Calculated properties

With vdW-DF-cx, we obtain for Zr6WPt (I4/mmm, #139) a volume of 20.1 Å³ per atom.
With HSE06+D3(BJ), we obtain for ordered In0.25Al0.75Te (P63mc, #186) a mean electron mass of 0.33 electron masses.